{"compound": "orthorhombic CaLaIrCu", "space_group": "Amm2", "system": "(010) surface plane, thickness t = 10.1 Å", "method": "BEEF-vdW", "work function [eV]": 3.45}